Computed values

Formula & System & Functional & Remark & Result \\
\hline
SiO$_{2}$(101) (α-cristobalite, 4.9 surface Cl/nm²) & reaction BuSH → SBu* + H* (by S-H scission, opening one of the surface's Si-O bonds; BuSH = butanethiol), cell footprint 1.63 nm² & rev-vdW-DF2//r²SCAN+rVV10 & not checked against measurements & reaction energy (from the separated reactants to the adsorbed products) 0.99 eV \\
C2* decomposition to 2 C* over platinum (111) & - & optB88-vdW//rev-vdW-DF2 & not checked against measurements & reaction energy (each species adsorbed separately) -1.21 eV \\